{"compound": "amorphous indium gallium oxide with an atomic In:Ga ratio of 1:1", "system": "In atom (neighbours O at 2.06, 2.10, 2.15, 2.17 and 2.29 Å; nearest metal Ga at 2.96 Å; 3.76 Å from the defect) at an O vacancy (charge +2; the missing O was bonded to 3 Ga; nearest metals Ga at 2.0 Å, Ga at 2.2 Å, Ga at 2.3 Å, Ga at 3.2 Å and In at 3.5 Å)", "method": "r2SCAN", "remark": "such values missed their lab check, which had only other elements; a learned potential made the glass", "quadrupole coupling C_Q of ¹¹⁵In [MHz]": 184, "field-gradient asymmetry η": 0.88}
{"compound": "amorphous oxide with a metal composition of In:Ga:Zn = 10:1:1", "system": "In atom (with a share of the trapped electrons; neighbours O at 2.11, 2.15, 2.17 and 2.23 Å; nearest metal In at 2.93 Å; 2.76 Å from the defect) at interstitial H (charge -1; as a hydroxyl; nearest metals In at 2.5 Å, In at 2.7 Å, In at 2.8 Å, Ga at 2.8 Å and Ga at 2.9 Å)", "method": "HSE06 on r2SCAN geometries", "remark": "such values missed their lab check, which had only other elements; a learned potential made the glass; it may ionize in a larger cell; metals trap two of the electrons, and in HSE06 such forms are almost never as stable as charge +1", "quadrupole coupling C_Q of ¹¹⁵In [MHz]": -161, "field-gradient asymmetry η": 0.82}
{"compound": "amorphous In-Ga oxide (In:Ga = 1:2)", "system": "In atom (with a share of the trapped electrons; neighbours O at 2.12, 2.15, 2.22 and 2.25 Å; nearest metal Ga at 2.64 Å; 3.7 Å from the defect) at interstitial H (charge -1; as a hydroxyl; nearest metals Ga at 2.4 Å, Ga at 2.5 Å, Ga at 2.8 Å, In at 2.9 Å and In at 3.2 Å)", "method": "HSE06 on r2SCAN geometries", "remark": "such values missed their lab check, which had only other elements; a learned potential made the glass; metals trap two of the electrons, and in HSE06 such forms are almost never as stable as charge +1; includes a lasting rearrangement of the glass", "quadrupole coupling C_Q of ¹¹⁵In [MHz]": -273, "field-gradient asymmetry η": 0.15}
{"compound": "amorphous oxide with a metal composition of In:Ga:Zn = 5:1:3", "system": "In atom (bonded to 5 O; 2.44 Å from the defect) at interstitial H (charge +1; as a hydroxyl; nearest metals Zn at 2.4 Å, Ga at 2.4 Å, In at 2.4 Å, In at 2.5 Å and Zn at 2.6 Å)", "method": "HSE06 on r2SCAN geometries", "remark": "such values missed their lab check, which had only other elements; a learned potential made the glass", "quadrupole coupling C_Q of ¹¹⁵In [MHz]": -354}
{"compound": "amorphous In2O3", "system": "In atom (bonded to 6 O; 3.41 Å from the defect) at interstitial H (charge -1; as H on metal; nearest metals In at 1.9 Å, In at 2.0 Å, In at 2.9 Å, In at 3.3 Å and In at 3.4 Å)", "method": "r2SCAN", "remark": "such values missed their lab check, which had only other elements; a learned potential made the glass; the structure isn't a minimum in HSE06; usually not the lowest form at this charge", "quadrupole coupling C_Q of ¹¹⁵In [MHz]": 106, "field-gradient asymmetry η": 0.67}
{"compound": "reduced-density amorphous InGaZnO4 (ρ = 5.24 g cm⁻³)", "system": "In atom (bonded to 4 O; 3.17 Å from the defect) at an O vacancy with one H 3.1 Å away (charge -1; as H on metal; the missing O was bonded to 1 In, 2 Ga and 1 Zn; the metals nearest to the vacant site are Zn at 1.6 Å, In at 2.0 Å, Ga at 2.3 Å, In at 3.2 Å and Ga at 3.4 Å)", "method": "LAK on r2SCAN geometries", "remark": "such values missed their lab check, which had only other elements; a learned potential made the glass; it may ionize in a larger cell; metals trap two of the electrons, and in HSE06 such forms are almost never as stable as charge +1", "quadrupole coupling C_Q of ¹¹⁵In [MHz]": 238}
{"compound": "amorphous oxide with a metal composition of In:Ga:Zn = 3:1:1", "system": "In atom (bonded to 5 O; 2.67 Å from the defect) at an O vacancy holding two H (charge +2; as one H on metal and a hydroxyl; the missing O was bonded to 1 In and 2 Ga; nearest metals Ga at 1.9 Å, Ga at 2.2 Å, In at 2.8 Å, In at 3.4 Å and In at 3.5 Å)", "method": "r2SCAN", "remark": "such values missed their lab check, which had only other elements; a learned potential made the glass", "quadrupole coupling C_Q of ¹¹⁵In [MHz]": -274, "field-gradient asymmetry η": 0.58}
{"compound": "amorphous In-Zn oxide (In:Zn = 5:1)", "system": "In atom (bonded to 4 O at 2.00 to 2.13 Å), defect-free, quenched sample 4", "method": "HSE06 on r2SCAN geometries", "remark": "such values missed their lab check, which had only other elements; a learned potential made the glass; the sign means little, as η is near 1", "quadrupole coupling C_Q of ¹¹⁵In [MHz]": -216}